Computed values

| Compound | Symmetry | Case | Theory | Remark | Result |
|---|---|---|---|---|---|
| bixbyite In2O3 | Ia-3 | substitutional Ge impurity at the In site next to a substitutional Si impurity at the In site (Ge_In–Si_In), charge +2, C1 symmetry, local vibrational mode: the 3rd highest of 5 found about its light atoms | PBEsol at r2SCAN's lattice | its lab check passed, but had no case like this | harmonic wavenumber 701 cm-1 |
| hydroxylated α-Al2O3(0001) with a bridging OH density of 15.3 nm⁻² | - | band of the bend of CH bonded to two C and Ru (mixed with the C-C stretch of CH2 bonded to two C; the 7th highest in wavenumber of 7 such; 3 modes per cell) at the reacting site after the step Ru(chd)(CO)3 → Ru(chd)(CO)2* + CO (chd = 1,3-cyclohexadiene), simulation cell of 1.4 nm² | r2SCAN+rVV10 | such values missed their lab check in r2SCAN+rVV10; the product may have lower forms | harmonic wavenumber (intensity-weighted mean) 863 cm-1; harmonic wavenumber with D in place of H 675 cm-1 |